Calculated properties

When Al₉Ni₄La₁₁ (Cmmm, orthorhombic) is calculated with r²SCAN, the g(EF) is 0.59 per eV per atom.